One manganese and one titanium atom with their lattice sites swapped in TiMnGe (space group P-62m) (charge: 0) was studied in DFT-r2SCAN, where its energy cost of swapping two nearby atoms equals 1.32 eV. A neutral Zr vacancy in Zr3Ge (space group P42/n) (site 8g at 0.03 0.57 0.24, Zr-rich) was studied in DFT-r2SCAN, where its defect formation energy (no ionic relaxation) equals 2.91 eV and its change in net magnetic moment equals 0.2 μ_B. a ScGaO3(100) slab (space group C2/c) (outermost layer Ga, subsurface O) was studied in DFT-r2SCAN, where its azimuthally averaged tensile surface stress equals -2.9 N/m. C40 MoSi2 was studied in r²SCAN with HSE06 band edges, where its p-type pinning level above the valence band edge equals -1.76 eV and its n-type doping limit (E_CBM − E_F) equals 0.26 eV. Within r²SCAN+rVV10 with HSE06 band edges, Cr on Mg's site in Mg2TeSe (space group Cm) (site 2a at 0.23 0 0.74) is found to have a ZPL for capture of a valence-band hole (initial charge state -1) of 2.09 eV, a relaxation energy for hole capture in charge state -1 of 0.28 eV, a mean phonon energy ħω for hole capture at q = -1 of 28 meV, a lower bound on the Huang–Rhys factor S for hole capture in charge state -1 of 10.0, a crossing-point barrier for nonradiative multiphonon hole capture by the center in charge state -1 of 2.93 eV and an E_em (radiative h⁺ capture, initial charge -1) of 1.81 eV. Within DFT-HSE06, a LiSr2Al(CN2)4(11-1) slab (space group C2/c) (outermost layer 2 Sr, subsurface N, from the bulk band edges) is found to have an ionisation energy of 5.6 eV. Within r²SCAN+rVV10 with HSE06 band edges, Nd on Hg's site in HgInAsSe (space group R3m) (remark: 4f levels left out) is found to have a (0/+) level relative to the valence band maximum of 0.20 eV and a (0/+) level's depth below the conduction band minimum of 0.00 eV. Within r²SCAN+rVV10 with HSE06 band edges, Cl_i in matlockite-type BiOCl is found to have a free-to-bound emission linewidth at 300 K (electron capture in charge state 0) of 0.59 eV.